gas-phase reaction TiI4 + H2 → TiHI3 + HI by transition-state theory on r2SCAN-D4//PBE0-D3(BJ) (remark: not checked against measurements; the saddle lies below the separated products) -> log10 of the reaction frequency per molecule (s⁻¹) in 100 Pa of co-reactant at 200 °C -13.3, log10 of the reaction frequency per molecule (s⁻¹) in 100 Pa of co-reactant at 300 °C -10.1, log10 of the reaction frequency per molecule (s⁻¹) in 100 Pa of co-reactant at 400 °C -7.9
4H-SiC(0001) with one Si–H bond at every outermost Si atom, band of the bend of SiH bonded to three C (24 modes per cell), 1.0 nm² cell by r2SCAN+rVV10 (remark: not checked against measurements) -> infrared band strength per cell for out-of-plane polarisation 0.0 km/mol
[TaO(OH)4(H2O)]- (solvent: water), distorted octahedral, singlet by ωB97M-V/SMD//B3LYP-D4 with no outer waters -> intrinsic atomic orbital partial charge on tantalum 1.88 e, q_IAO(H2O ligand) 0.10 e, average intrinsic atomic orbital (IAO) charge per OH ligand -0.53 e, O(oxo) IAO charge -0.88 e, net atomic charge of the most positive H from IAO population analysis 0.424 e
pristine NiSi(010) in the Pnma setting with b as the smallest lattice parameter, I atom (bonded to Si of the surface) of intact adsorbed SiH2I2, coverage 0.89 per nm² by RPBE ΔSCF on r2SCAN+rVV10 geometries (remark: its lab check passed, but had no case like this; the thin slab distorts; the surface is metastable, as it has a lower form; partly dissociated, with a bond stretched by over 18%; at best metastable, as a reacted form is lower) -> I 3d5/2 binding energy (referenced to the Fermi level, calibrated to one measured line) 619.68 eV
gas-phase atomization of BBr to B + Br by r2SCAN-D4//ωB97X-D3(BJ) (remark: not checked against measurements) -> BDE(0 K) 4.44 eV
gaseous TeF2⁺, doublet, cation of: tellurium difluoride by ωB97X-D3(BJ) -> zero-point energy correction 0.108 eV
monoclinic HfO2 (space group P21/c), Hg incorporated on the Hf sublattice, net spin 1 μB at charge -1 and 0 μB at charge -2 by HSE -> mass-weighted lattice relaxation ΔQ between the -1 and -2 charge states 2.94 amu^½ Å, peak atomic displacement for the -1/-2 charge-state pair 0.14 Å
tellurium-alloyed rutile TiO2 containing 2 Te in place of Ti per 8 formula units, one quasi-random cell, stress-free, space group Cm, the ideal rutile cell's axes a ≤ b by DFT-LDA (remark: not checked against measurements) -> lattice parameter along the a axis 4.640 Å, b 4.640 Å, cell length c 3.050 Å, volume per formula unit 32.83 Å³, largest deviation of α, β or γ from 90° 0.1 degrees
Cl–Re pair (neutral atoms, isolated), lowest electronic state found, relative to the separate atoms by scalar-relativistic PBE0 (remark: not checked against measurements; lacks spin-orbit coupling, which matters here) -> interatomic potential at 1.6 Å 5.555 eV, interatomic potential at 1.8 Å -0.580 eV, interatomic potential at 2 Å -2.770 eV
CuInP2S6-type monolayer of CuInP2Se6, relaxed from a polar start, dipole pointing up by GGA-PBEsol (remark: the same calculation in r2SCAN+rVV10 missed its lab check) -> height of the mobile cation above the layer's middle 1.298 Å
MoCl* → Mo* + Cl* on Si-terminated Mo5Si3(110) by rev-vdW-DF2 (remark: this method missed its lab check) -> energy barrier for the surface reaction from the adsorbed initial state 1.43 eV
Hf-alloyed SrTiO3 perovskite with 1 Hf on the Ti sublattice per 4 formula units, (001) film at 0% biaxial strain, space group P1, pseudocubic axes a ≤ b by GGA-PBEsol (remark: not checked against measurements; for one orientation of the dopants; the cell is polar, so this may be a frozen ferroelectric's response; omits the quantum motion that keeps real SrTiO3 non-polar; includes local shifts around the defects) -> P_ion (formal charges) 15.1 μC/cm2
near-interfacial V_O center in the Al2O3 (amorphous)/β-Ga2O3(-201) stack, 1.1 Å into the amorphous Al2O3 from interface 1, total charge +2, reaction: H in the O vacancy + H on a nearby anion → the vacancy + H2 by HISS + transition-state theory with a kT/h prefactor (remark: one path at one site in one model; the products have a lower arrangement; not checked against measurements) -> log10 of the ZPE-corrected reverse rate constant in s⁻¹ at 125 °C 10.0, log10 of the ZPE-corrected reverse rate constant in s⁻¹ at 400 °C 11.4
amorphous SiO2 film surface with an areal OH density of 4.1/nm², inhibitor layer of 2,2,6,6-tetramethyl-3,5-heptanedione (enol) (bound by Hthd + OH* → C11H19O2* + H2O), 1.45 nm² cell, 0.7 molecules per nm² by r2SCAN+rVV10 (remark: one patch of a glass that a learned potential made; the slab has a lower form) -> van der Waals footprint of the molecules as a fraction of the surface area 0.38, maximum pinhole diameter 6.5 Å, mean molecular height above the surface, measured to the topmost atom 4.4 Å
Si2H6* + Cl* → SiH3SiH2* + HCl* step on the (110) surface of W by RPBE//rev-vdW-DF2 (remark: not checked against measurements; an adsorbate has partly split) -> reaction energy for separately adsorbed reactants and products 1.88 eV
CH3C(C)N adsorbate on Al3Ta(110), Al-terminated by RPBE//rev-vdW-DF2 (remark: the same calculation in rev-vdW-DF2 missed its lab check) -> formation energy taking CH4(g), NH3(g) and H2(g) as reference states 4.22 eV
gaseous SiPh(OMe)3, name: trimethoxy(phenyl)silane by binary-encounter-Bethe (BEB) theory on Hartree-Fock orbitals with an ωB97M-V threshold (remark: not checked against measurements) -> electron-impact ionisation rate coefficient for Maxwellian electrons at kT = 2 eV 6e-16 m³/s, electron-impact ionisation rate coefficient for Maxwellian electrons at kT = 3 eV 4.7e-15 m³/s, electron-impact ionisation rate coefficient for Maxwellian electrons at kT = 5 eV 3.1e-14 m³/s, electron-impact ionisation rate coefficient for Maxwellian electrons at kT = 10 eV 1.7e-13 m³/s
clean (0001) facet of Ru, reaction Ru(tmm)(CO)3 → Ru(tmm)(CO)2* + CO* (Ru(tmm)(CO)3 = tricarbonyl(trimethylenemethane)ruthenium) at a full inhibitor layer of benzaldehyde (bound by benzaldehyde → C7H5O* + ½ H2; 2.5 per nm²), less one molecule per cell,, 1.57 nm² cell, gas at 10 Pa by transition-state theory on optB88-vdW//r2SCAN+rVV10 (remark: not checked against measurements; from a constrained structure, not a true saddle; the inhibitors move aside, over an unknown barrier; the rate leaves out the wait in a deeper state, so may be far too fast; the top may be a constrained point on the way into the layer; with estimated vibrations) -> decadic logarithm of the rate coefficient in s⁻¹ for reaction out of the adsorbed state at 250 °C 6.6
C2H4 adsorbed on Co(0001) by rev-vdW-DF2 (remark: this method missed its lab check) -> chemisorption or physisorption energy (negative if bound) -1.15 eV, formation energy relative to CH4(g) and H2(g) 1.20 eV
HfZrO4 (space group Pc), Ti on Hf's site, polar orthorhombic phase, Hf and Zr in alternate (001) planes, charge +1, spin 1/2, about C1 symmetry, nucleus: O with 1 Hf at 2.13 Å, 1 Ti at 2.14 Å, 1 O at 2.29 Å and 1 Zr at 2.29 Å, with the most spin by HSE (remark: a lower, rearranged state exists) -> spin-up minus spin-down p occupation in the atom's PAW sphere 0.509 electrons
F⁻-mediated splitting of Si(OH)F2-OSiH3 (SiO2 model cluster) at its Si–O bond under aqueous conditions, 3 further explicit waters, etchant at 1 mol/L, an alternative to the lowest path found, associative path by PBE0-D3(BJ)/SMD//B3LYP-D4 (remark: this method missed its lab check; rough, as a constrained structure stands in for a saddle) -> ΔG‡ at 25 °C (maximum rise in G from the reactants or any prior minimum) 69.6 kJ/mol
parallel bilayer of MoS2 with its upper layer shifted 1/6 of the cell's long diagonal from AbA AbA stacking, at -2% biaxial strain, sites lettered from the bottom, anions in capitals, AbA BcB is at 1/3 by r2SCAN+rVV10 (remark: not checked against measurements) -> energy relative to AbA BcB stacking 39.75 meV per unit cell, perpendicular distance between facing atomic planes of neighbouring layers 3.467 Å, electrostatic potential jump from the vacuum below to the vacuum above -7.8 mV
single Cu adatom on Mo(110) with Mg in a quarter of its top layer by transition-state theory on r2SCAN+rVV10 (remark: not checked against measurements; the added element's arrangement is assumed) -> jump rate per path along the easiest diffusion direction at 25 °C 3.2 s⁻¹, jump rate per path along the easiest diffusion direction at 100 °C 890 s⁻¹, jump rate per path along the easiest diffusion direction at 250 °C 540000 s⁻¹, jump rate per path along the easiest diffusion direction at 400 °C 1.9e+07 s⁻¹
Chevrel-phase Mo3Se4, r2SCAN structure by GGA-PBEsol -> ballistic conductance per unit area across the (0001) plane 0.100 ×10¹⁵ S/m², ballistic conductance per unit area across the (10-10) plane 0.129 ×10¹⁵ S/m², ballistic conductance per unit area across the (11-20) plane 0.128 ×10¹⁵ S/m², ballistic conductance per unit area across the (10-11) plane 0.117 ×10¹⁵ S/m²